Computed values

## hydroxylated (101) face of α-cristobalite SiO2 with 4.9 OH nm⁻² present as single silanols, band of the bend of OH bonded to Si (one mode per cell) at the reacting site after the step La-O-H* + Hf(NMe2)4 → La-O-Hf(NMe2)3* + HNMe2 (earlier: LaCp3 binds at O-H and loses Cp as CpH, then H2O replaces the grafted group's Cp with OH, releasing CpH (twice)), 1.6 nm² surface cell
DFT-PBEsol results
remark: not checked against measurements; another conformer than in r2SCAN+rVV10; other bonds also changed, which the equation doesn't show; the product may have lower forms
integrated IR absorption intensity per cell, polarised along the surface normal: 0.1 km/mol